When Sc3CoIn2 intermetallic (P4/mmm, #123) (at 10 gigapascals) is calculated with TASK, the DOS near E_F (about ±0.2 eV) is 0.362 states/eV per atom.
When BiAs2InSe2Te4 (Pm, #6) (-1.5% equibiaxial strain in (001)) is calculated with sX-LDA, the calculated minimum vertical band gap is 0.252 eV.
When Ir7Sn (Fm-3m) is calculated with r²SCAN+SOC, the DOS near E_F (about ±0.2 eV) is 0.745 states/eV per atom.
We ran PET-OMat-S (machine-learned potential) on TaCoSi (F-43m) and found that its average volume per atom is 14.9 Å3/atom.
When MnCo7 intermetallic (I4/mmm, #139) is calculated with PBEsol+DMFT, the calculated bandgap is 0.00 eV.
We ran PBEsol+DMFT on Cu4Fe3Ni intermetallic (P-4m2, #115) and found that its largest long-lived d-shell local moment in the paramagnetic state is 2.258 Bohr magnetons and its max. instantaneous d moment is 2.558 Bohr magnetons.
When CrCa2O3Br (P4/nmm, #129) is calculated with rVV10 (remark: not the ground state), the net magnetic moment μ is 0.43 μB per atom.
When C6H6S6 (P21/c, #14) (at 4.5 gigapascals) is calculated with HSE06+D3, the calculated bandgap is 3.28 eV.
When Zr5Ni4Al (P4/m) (+0.8% uniaxial strain along [110]) is calculated with EAM (force field), the average volume per atom is 16.9 Å3/atom.
We ran AM05 on AgAlSe2 (P-4m2) (remark: doubtful: it includes the strain energy of another functional's geometry) and found that its ΔE vs. I-42d order is 30.62 meV atom⁻¹.
When TaCs2Br4I2 (I4/mmm, #139) is calculated with DFT-r2SCAN, the mass density is 4.864 g/cc, the mean NN distance is 2.926 angstrom, the cell parameter a is 7.936 angstrom, the c is 11.06 angstrom and the average distance from the Ta site to its 6 nearest neighbors is 2.646 angstrom.
We ran DFT (LDA) on C10H10Br2CdN6O2 (P-1, #2) (remark: doubtful) and found that its m_e* is 4.26 mₑ.
When HfPo (P63/mmc) is calculated with DFT-r2SCAN (remark: doubtful: the average over energy may be far from the value at the Fermi level itself, and can even change the other way), the DOS near E_F (about ±0.2 eV) is 0.293 states/eV per atom.
We ran DFT (LDA) on CoPdSi (cobalt palladium silicide) (P63/mmc, #194) and found that its average volume per atom is 11.8 Å3/atom.
When Mg6SnO8 (Fm-3m) is calculated with DFT-HSE06, the cell parameter a is 8.529 angstrom, the mass density is 4.203 g/cc, the mean NN distance is 2.087 angstrom, the minimum first-shell coordination distance d_min of Mg is 2.132 angstrom and the distance from magnesium to the furthest atom in its first coordination sphere is 2.134 angstrom.
We ran OFR2 on MoFe2Pt3 intermetallic (P4/mmm, #123) (-1.6% equibiaxial strain in (001)) and found that its net magnetic moment μ is 1.09 μB per atom.
When CuNiPt2 intermetallic (P-1, #2) is calculated with HSEsol, the calculated bandgap is 0.00 eV.
When CoAg intermetallic (P4/nmm, #129) is calculated with DFT-PBEsol, the bulk modulus is 149 GPa.
We ran DFT-r2SCAN on BaCoZnAl intermetallic (R3m, #160) and found that its DOS near E_F (about ±0.2 eV) is 0.731 states/eV per atom and its average Fermi velocity is 3.387 10⁵ m/s.
When Ti2Ni4SnGa intermetallic (P4/mmm, #123) is calculated with HSEsol, the calculated bandgap is 0.00 eV.
When KCl3 (potassium chloride) (R-3m, #166) is calculated with PET-OMAD-S (machine-learned potential), the formation energy is -1.05 eV atom⁻¹.
When Ir7Al intermetallic (I4/mmm, #139) is calculated with HSE12, the DOS near E_F (about ±0.2 eV) is 0.456 states/eV per atom.
When C13H11Br2N2Sb (Cm, #8) is calculated with DFT-r2SCAN (remark: without LO-TO splitting), the highest Γ-point phonon frequency is 3203 cm⁻¹.
When Al2SnTe (aluminum tin telluride) (I-42d, #122) is calculated with DFT-r2SCAN, the average volume per atom is 30.3 Å3/atom.